First-principles data

At the PBEsol level, Te_Ni in NiAl2O4 (nickel aluminate) (I4_1/amd) (1 out of 4) shows a mean density of states in a window of roughly ±0.4 eV centred on EF of 0.230 states/eV per atom, a spin polarisation near the Fermi level of -91.20 %, a net spin magnetisation per cell of 4 μ_B and a maximum local spin moment of 1.365 μ_B.

At the rVV10 level, CaPb2Br6 (C2/m) shows an electron effective mass of 0.52 m₀.

According to EV93, Zn_Al (site 4 of 5) in Ca2AgAl7 (C222) (1 out of 21) has a mean density of states in a window of roughly ±0.4 eV centred on EF of 0.281 states/eV per atom.

According to r2SCAN+rVV10, Ni_Pt in Rh7Pt (Fm-3m) (1 out of 4) has a mean density of states in a window of roughly ±0.4 eV centred on EF of 1.359 states/eV per atom.